Computed values

r2SCAN predicts that hexagonal B<sub>4</sub>Co<sub>6</sub>HfZr (space group P6/mmm) has a magnetic moment per atom of 0.00 μB per atom. r2SCAN predicts that tetragonal AlBe<sub>2</sub>LiO<sub>4</sub> (space group I-4) has a crystal density of 2.95 g/cc, a signed distance to the hull of all other phases (positive above) of 74 meV/atom and a cohesion energy of 5.90 eV per atom. r²SCAN+U+rVV10 predicts that W2HI5 (space group Amm2) has a crystal density of 5.95 g/cc. PBE gives tetragonal CCeSi<sub>2</sub>Zr<sub>2</sub> (space group P4/mmm) an E<sub>form</sub> of -0.66 eV per atom. the Bethe-Salpeter equation (on r²SCAN's bands) predicts that monoclinic LiO<sub>4</sub>SrV (space group P2<sub>1</sub>/c) has a Bethe-Salpeter binding energy E<sub>b</sub> of the first singlet exciton of 2.455 eV, an energy offset ΔE of the lowest optically bright exciton from the lowest singlet state of 466 meV, an energy spacing from the lowest singlet exciton (S<sub>1</sub>) to the first nondark one of 8 meV and an energy of the lowest singlet exciton relative to the lowest triplet of 367.1 meV. r2SCAN gives orthorhombic ordered K<sub>1.5</sub>Na<sub>0.5</sub>S (space group Ibam) a r2SCAN high-frequency relative permittivity of 3.01. r2SCAN predicts that triclinic B<sub>2</sub>GaLiO<sub>5</sub> (space group P1) has an average volume per atom of 12.8 Å^3/atom. r2SCAN gives rhombohedral Ag<sub>2</sub>BiS<sub>4</sub>Sb (space group R-3m) a crystal density of 6.44 g/cc, a signed distance to the hull of all other phases (positive above) of 44 meV/atom and a cohesion energy of 3.05 eV per atom. r2SCAN predicts that cubic B<sub>6</sub>Pb (space group Pm-3m) has an E<sub>form</sub> of 0.09 eV per atom. r2SCAN predicts that monoclinic B<sub>6</sub>Ba<sub>2</sub>O<sub>11</sub> (space group Pm) has an average volume per atom of 10.8 Å^3/atom. r²SCAN+rVV10 predicts that tetragonal Cl<sub>3</sub>OW (space group P4<sub>2</sub>nm) has an average volume per atom of 21.6 Å^3/atom. PBEsol gives orthorhombic Ho<sub>5</sub>In<sub>3</sub> (space group Cmmm) (remark: 4f moments left out) a magnetic moment per atom of 0.00 μB per atom. PBEsol+DMFT at 600 K, paramagnetic predicts that trigonal Br<sub>9</sub>Cs<sub>3</sub>V<sub>2</sub> (space group P-3m1) (double counting: following, kelvin: 600) has a largest long-time local moment (z component, paramagnetic DMFT) of 2.1 μB. r²SCAN+U predicts that triclinic F<sub>8</sub>Mn<sub>3</sub> (space group P-1) has an average volume per atom of 12.6 Å^3/atom. HSE06 predicts that tetragonal NbPd<sub>2</sub>ScSn<sub>2</sub> (space group I-42d) has a calculated direct band gap of 0.89 eV. PBE gives orthorhombic HHfNiP (space group Pnma) an E<sub>form</sub> of -0.68 eV per atom.